DFT results

When ordered Hg₀.₂₅Zn₀.₇₅S in Pm, No. 6 ((010) in-plane biaxial strain of +2%) is calculated with PBEsol (remark: without LO-TO splitting), the highest-frequency Γ mode without LO–TO splitting is 328 1/cm.